Calculated properties

BaCa8Sr4 [C2/m], (1 0 0)-oriented surface, 18.9 Å film
functional: HSE06
remark: doubtful: it includes the strain energy of another functional's geometry
surface energy γ: 0.49 J/m²

MgS2SeZn2 [Imm2], (0 1 0)-oriented surface, 11.8 Å film
functional: PET-OMat-S (machine-learned potential)
surface energy γ: 0.42 J/m²